DFT results

Mg2InPN4 [Pmn21] was studied in DFT (r2SCAN), where its square root of the per-axis mean-square displacement (MSD) of Mg at 298 K equals 0.070 angstrom, its square root of the per-axis mean-square displacement (MSD) of In at 298 K equals 0.066 angstrom, its square root of the per-axis mean-square displacement (MSD) of P at 298 K equals 0.054 angstrom and its square root of the per-axis mean-square displacement (MSD) of N at 298 K equals 0.068 angstrom.

N-type conduction in scotlandite (PbSO<sub>3</sub>) was studied in HSE06+SOC, where its S at carrier concentration 1e+18 cm⁻³ and T = 900 K equals -752 μV/K, its S at carrier concentration 1e+19 cm⁻³ and T = 900 K equals -554 μV/K, its S at carrier concentration 1e+20 cm⁻³ and T = 900 K equals -358 μV/K and its S at carrier concentration 1e+21 cm⁻³ and T = 900 K equals -177 μV/K.

Within DFT (r2SCAN), hexagonal Sn<sub>3</sub>Pt<sub>2</sub> [P6<sub>3</sub>/mmc] (evaluated at temperature T = 300 K) (remark: metallic, and in good metals electrons carry most of the heat; the lattice part leaves out scattering by electrons, so may be too high) is found to have an electronic heat conductivity λ<sub>e</sub> at 300 K by the Wiedemann–Franz–Lorenz law of 49 W/m-K, a lattice thermal conductivity of 1.5 W/m-K, an isotopically pure lattice thermal conductivity of 1.5 W/m-K, a lattice thermal conductivity at a grain size of 100 nm of 1.2 W/m-K, a lattice thermal diffusivity of 0.79 mm²/s, an isochoric heat capacity per unit volume of 1.86 MJ/(m³ K) and a mode-heat-capacity-weighted average anharmonic linewidth as a percentage of frequency of 3.5.

rhombohedral LaCaPS [R3m] (evaluated at temperature T = 600 K) was studied in r²SCAN+rVV10, where its cubic anharmonic force as a percentage of the harmonic force at classical thermal displacements equals 23, its Γ<sub>4ph</sub> as a percentage of Γ<sub>total</sub> for heat-carrying phonons equals 12 and its Wigner coherence term as a percentage of total κ<sub>L</sub> equals 4.

Within r²SCAN+rVV10, BaSr2As4 [Fdd2] (at 300 K) is found to have a median free path of the heat carriers of 27 nm, a median v<sub>g</sub> of heat-carrying phonons of 2.0 km/s and a median lifetime of heat-carrying phonons of 14 ps.

tetragonal InCuSe<sub>2</sub> [P-4m2] was studied in r²SCAN+SOC (remark: The undoped crystal's own electrons and holes change the coefficient by 10 μV/K or more up to 10¹⁹ per cm³ at 300 K, up to 10²⁰ at 600 K and up to 10²⁰ at 900 K, and the second set's often at heavier doping and lower temperature too. Those values, of which some even have their sign reversed, hang on the gap, and on giving electrons and holes the same relaxation time. r2SCAN usually makes a gap too narrow), where its intrinsic Seebeck coefficient at 300 K with DOS scattering equals -21 μV/K, its intrinsic Seebeck coefficient at 600 K with DOS scattering equals -21 μV/K and its intrinsic Seebeck coefficient at 900 K with DOS scattering equals -22 μV/K.

Within DFT (r2SCAN), Y(CN2)F [Cmcm] (at 300 K) is found to have a frequency ω at which the normalized cumulative κ<sub>L</sub> of 100 nm grains reaches 50% of 111 cm-1 and a frequency ω at which the normalized cumulative κ<sub>L</sub> of 100 nm grains reaches 90% of 267 cm-1.

trigonal BiGeSbO<sub>6</sub> [P312] (evaluated at temperature T = 600 K) was studied in DFT (r2SCAN), where its lattice thermal conductivity equals 3.3 W/m-K, its isotopically pure lattice thermal conductivity equals 3.3 W/m-K, its lattice thermal conductivity at a grain size of 100 nm equals 2.8 W/m-K, its lattice thermal diffusivity equals 1.1 mm²/s, its isochoric heat capacity per unit volume equals 2.99 MJ/(m³ K) and its mode-heat-capacity-weighted average anharmonic linewidth as a percentage of frequency equals 3.2.

Within r²SCAN+SOC, holes in triclinic C<sub>12</sub>H<sub>12</sub>CdCl<sub>2</sub>N<sub>2</sub>O<sub>2</sub> [P-1] is found to have a S at carrier concentration 1e+18 cm⁻³ and T = 600 K of 742 μV/K, a S at carrier concentration 1e+19 cm⁻³ and T = 600 K of 543 μV/K, a S at carrier concentration 1e+20 cm⁻³ and T = 600 K of 345 μV/K and a S at carrier concentration 1e+21 cm⁻³ and T = 600 K of 147 μV/K.

Within DFT (r2SCAN), tetragonal LiGaSe<sub>2</sub>O<sub>6</sub> [I-42d] (evaluated at temperature T = 600 K) is found to have a frequency ω at which the normalized cumulative κ<sub>L</sub> of 100 nm grains reaches 50% of 56 cm-1 and a frequency ω at which the normalized cumulative κ<sub>L</sub> of 100 nm grains reaches 90% of 121 cm-1.

triclinic MoZr<sub>2</sub>O<sub>6</sub> [P-1] (evaluated at temperature T = 300 K) was studied in r²SCAN+U, where its a-axis lattice thermal conductivity equals 23 W/m-K, its lattice thermal conductivity along the b axis equals 14 W/m-K and its κ<sub>L</sub>,c equals 17 W/m-K.

MnGa2MoO6 [C2/c] (at 300 K) was studied in r²SCAN+U, where its lattice contribution to the thermal conductivity along a within one grain of size 100 nm equals 4.9 W/m-K, its κ<sub>L</sub> along b in a single 100 nm grain equals 5.0 W/m-K and its lattice thermal conductivity κ<sub>L</sub> of an individual 100 nm crystallite along the c axis equals 7.2 W/m-K.

NaGaBr4 [Pnma] was studied in r²SCAN+rVV10, where its mean onsite force constant of the sodium atoms equals 23 N/m, its mean onsite force constant of the gallium atoms equals 200 N/m and its mean onsite force constant of the bromine atoms equals 74 N/m.

tetragonal FeCoCaF<sub>6</sub> [P4<sub>2</sub>nm] was studied in r²SCAN+U, where its 298 K rms displacement ⟨u_c²⟩^(1/2) of calcium atoms equals 0.087 angstrom, its rms displacement of Ca perpendicular to c at 298 K equals 0.104 angstrom, its 298 K rms displacement ⟨u_c²⟩^(1/2) of cobalt atoms equals 0.079 angstrom, its rms displacement of Co perpendicular to c at 298 K equals 0.091 angstrom, its 298 K rms displacement ⟨u_c²⟩^(1/2) of iron atoms equals 0.081 angstrom and its rms displacement of Fe perpendicular to c at 298 K equals 0.093 angstrom.

Within DFT (r2SCAN), trigonal LaYO<sub>2</sub>CN<sub>2</sub> [P3m1] is found to have a 298 K rms displacement ⟨u_c²⟩^(1/2) of lanthanum atoms of 0.079 angstrom, an rms displacement of La perpendicular to c at 298 K of 0.073 angstrom, a 298 K rms displacement ⟨u_c²⟩^(1/2) of yttrium atoms of 0.073 angstrom, an rms displacement of Y perpendicular to c at 298 K of 0.078 angstrom, a 298 K rms displacement ⟨u_c²⟩^(1/2) of carbon atoms of 0.082 angstrom and an rms displacement of C perpendicular to c at 298 K of 0.096 angstrom.

Within DFT (r2SCAN), cubic In<sub>3</sub>Ho [Pm-3m] is found to have a wavenumber shift per unit pressure of the highest-lying mode of 4.4 cm-1/GPa, a Grüneisen constant of the highest-frequency vibration of 1.90, a lowest mode Grüneisen parameter γ<sub>i</sub>, excluding modes below 50 cm-1 of 1.9 and a B of 62 GPa.